Simulation summary

formula  space group  system  functional  result
Sb₄S₃Te₃  -  Sn_Sb (site 2 of 2) in a sheet, 1/8 substitution  DFT (PBE)  lattice constant a 4.131 Å; lattice constant b 7.131 Å; height between the outermost atoms 7.215 Å; mean distance from the doped site to its 6 nearest neighbours 2.930 Å; change in area per atom 0.553 %
In4Ga2P3As3  Cm  -  r2SCAN meta-GGA  lattice constant a 18.05 Å; lattice constant b 4.135 Å; lattice constant c 8.296 Å